Calculated properties

formula	case	functional	average chemisorption or physisorption energy per adsorbate at 0.9 per nm², negative if bound [eV]	average chemisorption or physisorption energy per adsorbate at 3.4 per nm², negative if bound [eV]	average chemisorption or physisorption energy per adsorbate at 5.2 per nm², negative if bound [eV]	average chemisorption or physisorption energy per adsorbate at 6.9 per nm², negative if bound [eV]	average chemisorption or physisorption energy per adsorbate at 8.6 per nm², negative if bound [eV]	average chemisorption or physisorption energy per adsorbate at 10.3 per nm², negative if bound [eV]
an adlayer of CO on Rh(100)	1.16 nm² cell	rev-vdW-DF2	-2.12	-2.12	-2.12	-2.10	-2.06	-2.03